{"formula": "Cl6LiLuRb2", "sg": "Fm-3m", "xc": "MACE-MPA-0 (machine-learned potential)", "E_form [eV per atom]": -2.22}
{"formula": "Fe4Mo", "sg": "I4/m", "case": "(110) facet, 13.5 Å film", "xc": "r2SCAN meta-GGA", "remark": "doubtful", "calculated bandgap [eV]": 0.00}
{"formula": "AsPtY", "sg": "P63/mmc", "xc": "r2SCAN meta-GGA", "density of states within about 0.4 eV of the Fermi energy [states/eV per atom]": 0.250}
{"formula": "BaSr2Mg", "sg": "P4mm", "xc": "r²SCAN+SOC", "density of states within about 0.4 eV of the Fermi energy [states/eV per atom]": 1.130}